{"formula": "bixbyite indium oxide", "sg": "Ia-3, #206", "case": "Zn_In–Si_In, charge 0, C1 symmetry, local vibrational mode: the highest of 4 found about its light atoms, mainly a stretch of O-Si", "xc": "r2SCAN", "remark": "its lab check passed, but had no case like this; the structure may be metastable in r2SCAN", "Δω_harm (²⁸Si→³⁰Si at defect Si) [cm⁻¹]": -12.5, "change in harmonic vibrational frequency on ¹⁸O labelling of one ¹⁶O lying 1.66 Å from the Si of the defect [cm⁻¹]": -16.4}
{"formula": "MgZnO2 (Pmc2₁) with 6.25% Ge substitution for Zn (1.3×10²¹ cm⁻³)", "case": "ordered alloy, periodic neutral dopants, undoped r2SCAN lattice, site symmetry m, no SOC", "xc": "HSE06 on r2SCAN geometries", "remark": "not checked against measurements; another form is close in energy, and other methods may prefer it", "calculated gap between occupied and unoccupied bands of the doped supercell at the sampled k-points [eV]": 2.288}
{"formula": "second transition structure along the aqueous reaction pathway for water-induced Si–Ge scission in SiGe modeled as a Si(OH)3-Ge(GeH3)3 cluster", "case": "3 further explicit waters, in pure water, associative path; at this point: Si-Ge breaks", "xc": "ωB97M-V/SMD//B3LYP-D4", "Wiberg bond order between the central Si and the leaving Ge": 0.30, "IAO partial charge of the central Si [e]": 1.83, "leaving Ge atom charge (IAO) [e]": -0.41}
{"formula": "saddle point for the gas-phase SiH3N(CH3)2 + CH3CH2OH → SiH3OCH2CH3 + HN(CH3)2 protonolysis reaction", "case": "singlet PES", "xc": "ωB97X-D3(BJ)", "H-N distance (forming bond) [Å]": 1.25, "MBO of the forming H–N bond": 0.50}
{"formula": "monoclinic zirconia", "sg": "P21/c, #14", "case": "Nb_Zr, spin-polarized, total moment 1 μB at charge state 0 and 2 μB at charge state -1", "xc": "HSE06", "remark": "such energies were too low in their lab check", "vertical excitation energy from the defect level to the CBM, initial charge state -1 [eV]": 1.71}
{"formula": "cubic nickel disilicide", "sg": "Fm-3m, #225", "case": "vacancy-mediated gold diffusion, substitutional on the Si site, paired with V_Si", "xc": "r2SCAN", "Q_Bader(Au), lowest-energy state [e]": -0.68, "magnetic moment of Au in the lowest-energy state [μB]": 0, "defect-induced volume change upon relaxation, lowest-energy state [Å3]": -6.3, "d_min(Au-Ni) in the lowest-energy configuration [Å]": 2.54, "d_min(Au-Si) in the lowest-energy configuration [Å]": 2.63}
{"formula": "bare Ta(110)", "case": "N atom (bonded to 5 Ta of the surface) of reacted NO (split into N (on Ta) and O (on Ta)), coverage 0.81 per nm²", "xc": "PBEsol ΔSCF on r2SCAN+rVV10 geometries", "remark": "other products may be lower", "EB(N 1s) (EF = 0, calibrated to one experimental line) [eV]": 397.41}
{"formula": "gaseous RhI2", "case": "name: rhodium diiodide", "xc": "binary-encounter-Bethe (BEB) theory on G0W0 levels//ωB97X-D3(BJ)", "remark": "not checked against measurements; a ground state's spin is unsure", "peak total electron-impact ionisation cross-section [Å²]": 16.9, "electron energy at the peak of the ionisation cross section [eV]": 58}
{"formula": "oxygen vacancy with an added nitrogen atom near the interface of monoclinic HfO2(001) deposited on amorphous SiO2", "case": "interface 1, 5.9 Å deep in the monoclinic HfO2", "xc": "r2SCAN", "remark": "one site in one model; the same calculation in HSE06 missed its lab check", "E(+4/+3) − Ev, m-HfO2 [eV]": 0.08, "E(+3/+2) − Ev, m-HfO2 [eV]": 0.50, "E(+2/+1) − Ev, m-HfO2 [eV]": 0.83, "E(+1/-1) − Ev, m-HfO2 [eV]": 1.28}
{"formula": "(110) facet of CuI", "case": "reaction Cu(CH3)* → Cu vacancy + Cu(CH3)(g) at a top Cu atom (originally bonded to 3 I), 1.52 nm² supercell", "xc": "HSE06-D3(BJ)//r2SCAN+rVV10", "remark": "not checked against measurements; includes a rearrangement of the surface; the vacancy's form may be peculiar to r2SCAN+rVV10", "E_des(etch product) [eV]": 2.53}
{"formula": "diamond-cubic Ge", "sg": "Fd-3m", "case": "C on Ge's site next to N on Ge's site, at the measured lattice, charge -2, spin 1/2, about C1 symmetry, nucleus: Ge with 4 Ge at 2.45 to 2.48 Å, 4.32 Å from the atom with the most spin", "xc": "HSE06", "remark": "probably depends on the cell's size", "net unpaired spin inside the atomic Voronoi polyhedron [electrons]": 0.036, "l = 0 projected spin population in the atom's PAW sphere [electrons]": 0.003, "l = 1 component of the spin population in the atom's PAW sphere [electrons]": 0.020, "d-orbital spin population in the atom's PAW sphere [electrons]": 0.001}
{"formula": "gas-phase dissociative electron attachment e⁻ + Pd(MeCp)(allyl) → Pd(allyl) + MeCp⁻", "xc": "ωB97M-V//ωB97X-D3(BJ)", "remark": "not checked against measurements", "Eth (thermochemical, 0 K) [eV]": 1.38}